RPBE ΔSCF on r2SCAN+rVV10 geometries predicts that a surface Mo atom (bonded to 10 Mo, and to Cl and Ta of the adsorbate; level with the adsorbate-free surface's top heavy atom; one of 2 alike) beside intact adsorbed TaCl5 on uncovered (110) face of molybdenum (surface coverage 0.89 nm⁻²) (remark: its lab check passed, but had no case like this; at best metastable, as a reacted form is lower) has a binding energy of the Mo 3d5/2 photoemission line (zero at the Fermi level, calibrated using one measured line) of 227.53 eV and a Mo 3d5/2 binding energy shift relative to the substrate peak of -0.36 eV.